Simulation summary

With r²SCAN, we obtain for LaMg8Zn4 (I4/mmm) a temperature coefficient of resistivity at 300 K of 0.36 % per K, a resistivity ρ at T = 77 K of 2.4 μΩ cm, a 8 nm wire resistivity at 300 K along the best of three axes of 16 μΩ cm, a current-weighted average electron MFP ⟨ℓ⟩ at 300 K of 14 nm, a Drude relaxation time at 300 K of 17 fs and an electronic thermal conductivity LσT at 300 K (Wiedemann–Franz) of 51 W/mK.
With r²SCAN, we obtain for orthorhombic cadmium diphosphide (No. 33) a highest electromechanical coupling k² in the thickness-shear mode of 0.1 %, a maximum effective transverse piezoelectric coefficient e_31,f of 0.09 C/m2 and a maximum piezoelectric energy-harvesting figure of merit (FOM) of 0.1 GPa.
With r²SCAN, we obtain for trigonal CaLaAgF₆ (No. 143) a r.m.s. amplitude of thermal vibration of F along the c-axis at T = 298 K of 0.107 Å and a root-mean-square displacement of fluorine perpendicular to the c axis at 298 K of 0.104 Å.
Calculations on monoclinic Nb₂NiSe₂S₄ (No. 12) (at 600 kelvin) with r²SCAN+rVV10 yield a lattice contribution to the thermal conductivity of 7.7 W/mK, a phonon thermal conductivity of the isotopically pure crystal of 7.8 W/mK, a lattice thermal conductivity at a grain size of 100 nm of 5.1 W/mK, a lattice heat diffusivity of 3.8 mm²/s, a volumetric specific heat at constant volume of 2.03 MJ/(m³ K) and an anharmonic phonon line width in % of frequency (heat-capacity-weighted average) of 1.6.